amorphous InGaZnO4 of low density (4.75 g/cm³), Zn atom (bonded to 3 O at 1.84 to 2.00 Å), defect-free, quenched sample 7
functional: HSE06 on r2SCAN geometries
remark: such values missed their lab check; a learned potential made the glass
QCC C_Q for Zn-67: 50.8 MHz